First-principles data

crystal & space group & functional & remark & result \\
\hline
IrPdSi$_2$ & Pmc2$_1$, #26 & r2SCAN & metallic, and in good metals electrons carry most of the heat & electronic part of the thermal conductivity at 300 K derived from the electrical resistivity via the W–F law 20 W/(m·K); Pugh's ductility index (B/G) 2.12; longitudinal speed of sound 5.58 km s⁻¹; transverse sound velocity 3.00 km s⁻¹; mean sound velocity v$_m$ 3.35 km s⁻¹; Debye temperature θ$_D$ 409 K; glass limit of κ$_{lat}$ 1.1 W/(m·K) \\
Ti2MoB2 & P4/mbm & r2SCAN & metallic, and in good metals electrons carry most of the heat & electronic part of the thermal conductivity at 300 K derived from the electrical resistivity via the W–F law 55 W/(m·K); Pugh's ductility index (B/G) 1.40; longitudinal speed of sound 8.49 km s⁻¹; transverse sound velocity 5.13 km s⁻¹; mean sound velocity v$_m$ 5.67 km s⁻¹; Debye temperature θ$_D$ 749 K; glass limit of κ$_{lat}$ 2.1 W/(m·K) \\
ScMgZr2C & P4/mmm & r2SCAN & metallic, and in good metals electrons carry most of the heat & electronic part of the thermal conductivity at 300 K derived from the electrical resistivity via the W–F law 19 W/(m·K); Pugh's ductility index (B/G) 1.30; longitudinal speed of sound 7.08 km s⁻¹; transverse sound velocity 4.36 km s⁻¹; mean sound velocity v$_m$ 4.81 km s⁻¹; Debye temperature θ$_D$ 533 K; glass limit of κ$_{lat}$ 1.2 W/(m·K) \\
Sc$_5$Sb$_4$Te & I4/m, #87 & r2SCAN+rVV10 & metallic, and in good metals electrons carry most of the heat & electronic part of the thermal conductivity (WF law, r2SCAN, 300 K) 37 W/(m·K); Pugh's ductility index (B/G) 1.64; longitudinal speed of sound 4.87 km s⁻¹; transverse sound velocity 2.82 km s⁻¹; mean sound velocity v$_m$ 3.13 km s⁻¹; Debye temperature θ$_D$ 318 K; glass limit of κ$_{lat}$ 0.68 W/(m·K) \\
ZrNbGe2Sb2 & P4mm & r2SCAN & metallic, and in good metals electrons carry most of the heat & electronic part of the thermal conductivity at 300 K derived from the electrical resistivity via the W–F law 24 W/(m·K); Pugh's ductility index (B/G) 1.38; longitudinal speed of sound 5.41 km s⁻¹; transverse sound velocity 3.29 km s⁻¹; mean sound velocity v$_m$ 3.63 km s⁻¹; Debye temperature θ$_D$ 397 K; glass limit of κ$_{lat}$ 0.90 W/(m·K) \\
ScZrRuCu & F-43m & r2SCAN & metallic, and in good metals electrons carry most of the heat & electronic part of the thermal conductivity at 300 K derived from the electrical resistivity via the W–F law 38 W/(m·K); Pugh's ductility index (B/G) 3.00; longitudinal speed of sound 5.28 km s⁻¹; transverse sound velocity 2.54 km s⁻¹; mean sound velocity v$_m$ 2.85 km s⁻¹; Debye temperature θ$_D$ 330 K; glass limit of κ$_{lat}$ 0.87 W/(m·K) \\
Nb$_5$W$_3$ & P4/mmm, #123 & r2SCAN & metallic, and in good metals electrons carry most of the heat & electronic part of the thermal conductivity at 300 K derived from the electrical resistivity via the W–F law 71 W/(m·K); Pugh's ductility index (B/G) 4.07; longitudinal speed of sound 4.86 km s⁻¹; transverse sound velocity 2.09 km s⁻¹; mean sound velocity v$_m$ 2.36 km s⁻¹; Debye temperature θ$_D$ 273 K; glass limit of κ$_{lat}$ 0.76 W/(m·K) \\
SrNiRuSi$_2$ & I$\bar{4}$m2, #119 & r2SCAN & metallic, and in good metals electrons carry most of the heat & electronic part of the thermal conductivity at 300 K derived from the electrical resistivity via the W–F law 35 W/(m·K); Pugh's ductility index (B/G) 1.26; longitudinal speed of sound 5.37 km s⁻¹; transverse sound velocity 3.33 km s⁻¹; mean sound velocity v$_m$ 3.67 km s⁻¹; Debye temperature θ$_D$ 421 K; glass limit of κ$_{lat}$ 0.99 W/(m·K) \\
CaHgSn & P6$_3$mc, #186 & r2SCAN & metallic, and in good metals electrons carry most of the heat & electronic part of the thermal conductivity at 300 K derived from the electrical resistivity via the W–F law 11 W/(m·K); Pugh's ductility index (B/G) 1.63; longitudinal speed of sound 3.46 km s⁻¹; transverse sound velocity 2.01 km s⁻¹; mean sound velocity v$_m$ 2.23 km s⁻¹; Debye temperature θ$_D$ 223 K; glass limit of κ$_{lat}$ 0.47 W/(m·K) \\
PdCrO$_2$ delafossite & - & r2SCAN+U & metallic, and in good metals electrons carry most of the heat & carrier thermal conductivity LσT at 300 K calculated with PBEsol 110 W/(m·K); Pugh's ductility index (B/G) 2.60; longitudinal speed of sound 6.38 km s⁻¹; transverse sound velocity 3.22 km s⁻¹; mean sound velocity v$_m$ 3.61 km s⁻¹; Debye temperature θ$_D$ 480 K; glass limit of κ$_{lat}$ 1.4 W/(m·K) \\
Sr$_2$InSi & Amm2, #38 & r2SCAN & metallic, and in good metals electrons carry most of the heat & electronic part of the thermal conductivity at 300 K derived from the electrical resistivity via the W–F law 13 W/(m·K); Pugh's ductility index (B/G) 1.33; longitudinal speed of sound 4.27 km s⁻¹; transverse sound velocity 2.62 km s⁻¹; mean sound velocity v$_m$ 2.89 km s⁻¹; Debye temperature θ$_D$ 271 K; glass limit of κ$_{lat}$ 0.52 W/(m·K) \\
TiCuP2 & P4/nmm & r2SCAN & metallic, and in good metals electrons carry most of the heat & electronic part of the thermal conductivity at 300 K derived from the electrical resistivity via the W–F law 30 W/(m·K); Pugh's ductility index (B/G) 1.92; longitudinal speed of sound 6.63 km s⁻¹; transverse sound velocity 3.68 km s⁻¹; mean sound velocity v$_m$ 4.10 km s⁻¹; Debye temperature θ$_D$ 511 K; glass limit of κ$_{lat}$ 1.4 W/(m·K) \\
Y2RhAgAl4 & Amm2 & r2SCAN & metallic, and in good metals electrons carry most of the heat & electronic part of the thermal conductivity at 300 K derived from the electrical resistivity via the W–F law 21 W/(m·K); Pugh's ductility index (B/G) 1.76; longitudinal speed of sound 5.50 km s⁻¹; transverse sound velocity 3.13 km s⁻¹; mean sound velocity v$_m$ 3.47 km s⁻¹; Debye temperature θ$_D$ 386 K; glass limit of κ$_{lat}$ 0.91 W/(m·K) \\
ZrRhPdCu & Pmmm & r2SCAN & metallic, and in good metals electrons carry most of the heat & electronic part of the thermal conductivity at 300 K derived from the electrical resistivity via the W–F law 47 W/(m·K); Pugh's ductility index (B/G) 2.26; longitudinal speed of sound 5.43 km s⁻¹; transverse sound velocity 2.87 km s⁻¹; mean sound velocity v$_m$ 3.20 km s⁻¹; Debye temperature θ$_D$ 386 K; glass limit of κ$_{lat}$ 1.0 W/(m·K) \\
Ta$_2$NbC$_3$ & Immm, #71 & r2SCAN & metallic, and in good metals electrons carry most of the heat & electronic part of the thermal conductivity at 300 K derived from the electrical resistivity via the W–F law 33 W/(m·K); Pugh's ductility index (B/G) 1.45; longitudinal speed of sound 7.21 km s⁻¹; transverse sound velocity 4.32 km s⁻¹; mean sound velocity v$_m$ 4.78 km s⁻¹; Debye temperature θ$_D$ 637 K; glass limit of κ$_{lat}$ 1.8 W/(m·K) \\
Pd$_5$ZnP & P4/mmm, #123 & r2SCAN & metallic, and in good metals electrons carry most of the heat & electronic part of the thermal conductivity at 300 K derived from the electrical resistivity via the W–F law 60 W/(m·K); Pugh's ductility index (B/G) 2.89; longitudinal speed of sound 5.03 km s⁻¹; transverse sound velocity 2.45 km s⁻¹; mean sound velocity v$_m$ 2.75 km s⁻¹; Debye temperature θ$_D$ 334 K; glass limit of κ$_{lat}$ 0.92 W/(m·K) \\
Ag7Al & Fm-3m & r2SCAN & metallic, and in good metals electrons carry most of the heat & electronic part of the thermal conductivity at 300 K derived from the electrical resistivity via the W–F law 150 W/(m·K); Pugh's ductility index (B/G) 3.21; longitudinal speed of sound 3.99 km s⁻¹; transverse sound velocity 1.87 km s⁻¹; mean sound velocity v$_m$ 2.11 km s⁻¹; Debye temperature θ$_D$ 244 K; glass limit of κ$_{lat}$ 0.65 W/(m·K) \\
ScFe$_4$Ga$_4$Al$_4$ & I4/mmm, #139 & r2SCAN & metallic, and in good metals electrons carry most of the heat & carrier thermal conductivity LσT at 300 K calculated with PBEsol 32 W/(m·K); Pugh's ductility index (B/G) 1.33; longitudinal speed of sound 6.01 km s⁻¹; transverse sound velocity 3.68 km s⁻¹; mean sound velocity v$_m$ 4.06 km s⁻¹; Debye temperature θ$_D$ 499 K; glass limit of κ$_{lat}$ 1.3 W/(m·K) \\
Mo$_5$Pt$_3$ & Cmmm, #65 & r2SCAN & metallic, and in good metals electrons carry most of the heat & electronic part of the thermal conductivity at 300 K derived from the electrical resistivity via the W–F law 26 W/(m·K); Pugh's ductility index (B/G) 2.17; longitudinal speed of sound 5.67 km s⁻¹; transverse sound velocity 3.03 km s⁻¹; mean sound velocity v$_m$ 3.38 km s⁻¹; Debye temperature θ$_D$ 406 K; glass limit of κ$_{lat}$ 1.1 W/(m·K) \\
Ti$_4$InSnC$_2$ & P$\bar{6}$m2, #187 & r2SCAN & metallic, and in good metals electrons carry most of the heat & electronic part of the thermal conductivity at 300 K derived from the electrical resistivity via the W–F law 42 W/(m·K); Pugh's ductility index (B/G) 1.36; longitudinal speed of sound 6.70 km s⁻¹; transverse sound velocity 4.08 km s⁻¹; mean sound velocity v$_m$ 4.51 km s⁻¹; Debye temperature θ$_D$ 545 K; glass limit of κ$_{lat}$ 1.4 W/(m·K) \\
Zr2Pd3Cu & P4mm & r2SCAN & metallic, and in good metals electrons carry most of the heat & electronic part of the thermal conductivity at 300 K derived from the electrical resistivity via the W–F law 65 W/(m·K); Pugh's ductility index (B/G) 2.64; longitudinal speed of sound 5.04 km s⁻¹; transverse sound velocity 2.53 km s⁻¹; mean sound velocity v$_m$ 2.84 km s⁻¹; Debye temperature θ$_D$ 330 K; glass limit of κ$_{lat}$ 0.86 W/(m·K) \\
Sc2N & P63mc & r2SCAN & metallic, and in good metals electrons carry most of the heat & electronic part of the thermal conductivity at 300 K derived from the electrical resistivity via the W–F law 18 W/(m·K); Pugh's ductility index (B/G) 1.96; longitudinal speed of sound 6.99 km s⁻¹; transverse sound velocity 3.85 km s⁻¹; mean sound velocity v$_m$ 4.29 km s⁻¹; Debye temperature θ$_D$ 507 K; glass limit of κ$_{lat}$ 1.3 W/(m·K) \\
Nb3Ni2Si & Fd-3m & r2SCAN & metallic, and in good metals electrons carry most of the heat & electronic part of the thermal conductivity at 300 K derived from the electrical resistivity via the W–F law 3.0 W/(m·K); Pugh's ductility index (B/G) 3.10; longitudinal speed of sound 5.92 km s⁻¹; transverse sound velocity 2.81 km s⁻¹; mean sound velocity v$_m$ 3.16 km s⁻¹; Debye temperature θ$_D$ 386 K; glass limit of κ$_{lat}$ 1.1 W/(m·K) \\
ordered Mg$_{0.5}$Zn$_{0.5}$Rh & P4/mmm, #123 & r2SCAN & metallic, and in good metals electrons carry most of the heat & electronic part of the thermal conductivity at 300 K derived from the electrical resistivity via the W–F law 120 W/(m·K); Pugh's ductility index (B/G) 2.15; longitudinal speed of sound 5.41 km s⁻¹; transverse sound velocity 2.90 km s⁻¹; mean sound velocity v$_m$ 3.24 km s⁻¹; Debye temperature θ$_D$ 401 K; glass limit of κ$_{lat}$ 1.1 W/(m·K) \\
Ta2MoGa & P4/mmm & r2SCAN & metallic, and in good metals electrons carry most of the heat & electronic part of the thermal conductivity at 300 K derived from the electrical resistivity via the W–F law 26 W/(m·K); Pugh's ductility index (B/G) 2.24; longitudinal speed of sound 5.00 km s⁻¹; transverse sound velocity 2.64 km s⁻¹; mean sound velocity v$_m$ 2.95 km s⁻¹; Debye temperature θ$_D$ 345 K; glass limit of κ$_{lat}$ 0.88 W/(m·K) \\
Ca2Ni2Rh & Immm & r2SCAN & metallic, and in good metals electrons carry most of the heat & electronic part of the thermal conductivity at 300 K derived from the electrical resistivity via the W–F law 53 W/(m·K); Pugh's ductility index (B/G) 2.25; longitudinal speed of sound 4.94 km s⁻¹; transverse sound velocity 2.61 km s⁻¹; mean sound velocity v$_m$ 2.92 km s⁻¹; Debye temperature θ$_D$ 329 K; glass limit of κ$_{lat}$ 0.81 W/(m·K) \\
SmCuPb & P63mc & r2SCAN & metallic, and in good metals electrons carry most of the heat & electronic part of the thermal conductivity at 300 K derived from the electrical resistivity via the W–F law 21 W/(m·K); Pugh's ductility index (B/G) 1.55; longitudinal speed of sound 3.73 km s⁻¹; transverse sound velocity 2.20 km s⁻¹; mean sound velocity v$_m$ 2.44 km s⁻¹; Debye temperature θ$_D$ 254 K; glass limit of κ$_{lat}$ 0.55 W/(m·K) \\
Pd$_5$SnSi & P4/mmm, #123 & r2SCAN & metallic, and in good metals electrons carry most of the heat & electronic part of the thermal conductivity at 300 K derived from the electrical resistivity via the W–F law 58 W/(m·K); Pugh's ductility index (B/G) 2.61; longitudinal speed of sound 5.03 km s⁻¹; transverse sound velocity 2.54 km s⁻¹; mean sound velocity v$_m$ 2.84 km s⁻¹; Debye temperature θ$_D$ 338 K; glass limit of κ$_{lat}$ 0.90 W/(m·K) \\
BaCu$_8$As$_4$ & I4/m, #87 & r2SCAN & metallic, and in good metals electrons carry most of the heat & carrier thermal conductivity LσT at 300 K calculated with PBEsol 22 W/(m·K); Pugh's ductility index (B/G) 2.60; longitudinal speed of sound 4.22 km s⁻¹; transverse sound velocity 2.13 km s⁻¹; mean sound velocity v$_m$ 2.39 km s⁻¹; Debye temperature θ$_D$ 279 K; glass limit of κ$_{lat}$ 0.73 W/(m·K) \\
Au2In & I4/mmm & r2SCAN & metallic, and in good metals electrons carry most of the heat & electronic part of the thermal conductivity at 300 K derived from the electrical resistivity via the W–F law 82 W/(m·K); Pugh's ductility index (B/G) 9.14; longitudinal speed of sound 2.79 km s⁻¹; transverse sound velocity 0.86 km s⁻¹; mean sound velocity v$_m$ 0.98 km s⁻¹; Debye temperature θ$_D$ 109 K; glass limit of κ$_{lat}$ 0.35 W/(m·K) \\
Ti$_3$Zn & Pm$\bar{3}$n, #223 & r2SCAN & metallic, and in good metals electrons carry most of the heat & electronic part of the thermal conductivity at 300 K derived from the electrical resistivity via the W–F law 13 W/(m·K); Pugh's ductility index (B/G) 1.69; longitudinal speed of sound 6.15 km s⁻¹; transverse sound velocity 3.53 km s⁻¹; mean sound velocity v$_m$ 3.92 km s⁻¹; Debye temperature θ$_D$ 464 K; glass limit of κ$_{lat}$ 1.2 W/(m·K) \\
Li3Ga2 & R-3m & r2SCAN & metallic, and in good metals electrons carry most of the heat & electronic part of the thermal conductivity at 300 K derived from the electrical resistivity via the W–F law 59 W/(m·K); Pugh's ductility index (B/G) 1.10; longitudinal speed of sound 5.11 km s⁻¹; transverse sound velocity 3.27 km s⁻¹; mean sound velocity v$_m$ 3.59 km s⁻¹; Debye temperature θ$_D$ 435 K; glass limit of κ$_{lat}$ 1.1 W/(m·K) \\